First-principles data

r2SCAN+rVV10 predicts that trigonal AgP2Se6Y [P-31c] has a rms displacement along one axis at 298 K (Ag) of 0.292 Å, a rms displacement along one axis at 298 K (Y) of 0.123 Å, a rms displacement along one axis at 298 K (P) of 0.113 Å and a rms displacement along one axis at 298 K (Se) of 0.138 Å. r²SCAN gives Mn3Ni20P6 [Fm-3m] a rms displacement along one axis at 298 K (Mn) of 0.086 Å, a rms displacement along one axis at 298 K (Ni) of 0.083 Å and a rms displacement along one axis at 298 K (P) of 0.066 Å. r²SCAN predicts that bilayer ruthenate Ca3O7Ru2 has a rms displacement along one axis at 298 K (Ca) of 0.084 Å, a rms displacement along one axis at 298 K (Ru) of 0.055 Å and a rms displacement along one axis at 298 K (O) of 0.084 Å. r²SCAN predicts that cubic GaLi3N2 [Ia-3] has a rms displacement along one axis at 298 K (Li) of 0.096 Å, a rms displacement along one axis at 298 K (Ga) of 0.061 Å and a rms displacement along one axis at 298 K (N) of 0.069 Å.